{"formula": "monoclinic HfO2", "sg": "P21/c", "case": "Sr on Hf's site next to Ta on Hf's site, charge -1, atom: Ta with 7 O at 1.90 to 2.25 Å, part of the defect", "xc": "r2SCAN ΔSCF", "remark": "such values missed their lab check, which had only other elements; the frozen core may make Ta's shifts 10 to 20% too large", "core-level Ta 4f binding-energy shift (relative to Ta on Hf's site at charge +1) [eV]": -0.63, "initial-state part of the Ta 4f shift (relative to Ta on Hf's site at charge +1) [eV]": -0.66, "final-state (screening) part of the Ta 4f shift (relative to Ta on Hf's site at charge +1) [eV]": 0.03}